r2SCAN+rVV10 with PBEsol's Born charges and ε∞ run on perovskite cell of 8 BaTiO3 units with co-substitution of 4 Ba by La and 4 Ti by Ga, SQS (one configuration), zero-stress relaxation, monoclinic Cc, pseudocubic a ≤ b ≤ c, single domain at 0 K, constant strain (clamped) (remark: this method missed its lab check) finished: directionally averaged static relative permittivity εr = 75.5, static dielectric constant along a = 79.4, static relative permittivity along the b axis = 79.4, static dielectric constant along c = 67.7
hybrid DFT (HSE06) run on α-quartz silica (space group P3_221), Al substitutional on Si neighboring F at an interstitial site (Al_Si–F_i), spin magnetic moments of 0 and 1 μB in charge states 0 and -1, respectively (remark: the same atoms are lower as another defect) finished: configuration coordinate displacement ΔQ for the 0/-1 transition = 9.82 amu^½ Å, max. atomic displacement, 0/-1 = 1.84 angstrom
ωB97M-V//ωB97X-D3(BJ) run on gas-phase dissociative ionization e⁻ + Se(NEt2)(OH) → Se(NEt2)⁺ + OH + 2 e⁻ (remark: not checked against measurements) finished: thermochemical threshold at 0 K = 10.07 eV
HSE06 on r2SCAN geometries run on amorphous oxide with a metal composition of In:Ga:Zn = 1:4:1, O atom (bonded to 1 Ga and 2 Zn; 3.57 Å from the defect) at an O vacancy holding one H (charge -1; as H on metal; the missing O was bonded to 1 In, 1 Ga and 1 Zn; nearest metals Zn at 2.2 Å, Ga at 2.2 Å, In at 2.5 Å, Ga at 2.8 Å and Zn at 3.1 Å) (remark: such values missed their lab check; a learned potential made the glass; it may ionize in a larger cell; metals trap two of the electrons, and in HSE06 such forms are almost never as stable as charge +1; the sign means little, as η is near 1) finished: C_Q(¹⁷O) = -3.54 MHz